First-principles data

Compound & Symmetry & Theory & −ΔH$_f$ per unit volume (RPA) [kJ/cm³] \\
\hline
Rh$_2$BeAl & P4/mmm & derived from r2SCAN and from the RPA on formation and cohesion (on r2SCAN's orbitals) & 12.01 \\